According to DFT-r2SCAN, hexagonal Y6Ni2LiCu3Al6 in #174 has a density of electronic states g(E) within roughly 0.4 eV on either side of the Fermi level of 0.688 states/eV per atom.
At the DFT-r2SCAN level, Va_Sr^{0} in tetragonal Sr2Au4ZnSi3 in #115 (30-atom supercell) shows a density of electronic states g(E) within roughly 0.4 eV on either side of the Fermi level of 0.371 states/eV per atom.
At the DFT-PBEsol level, B_C (site 6 of 7) in tetragonal Hf2Ta3Nb2C7 in #107 (7.14% B substitution) shows a density of electronic states g(E) within roughly 0.4 eV on either side of the Fermi level of 0.300 states/eV per atom.
According to rVV10, a neutral Ta interstitial in TaW3S4Se4 in Imm2 (24-atom cell) has a density of electronic states g(E) within roughly 0.4 eV on either side of the Fermi level of 0.316 states/eV per atom.